Co4FeNi8 in No. 12 by r²SCAN → mean density of states in a window of roughly ±0.4 eV centred on EF 0.886 states/eV per atom, degree of spin polarisation around EF -68.14 %, maximum site-projected spin moment 3.027 μB
AlAuCa in No. 62, neutral Ca on the Au site, periodic cell with 24 atoms by rev-vdW-DF2 → mean density of states in a window of roughly ±0.4 eV centred on EF 0.489 states/eV per atom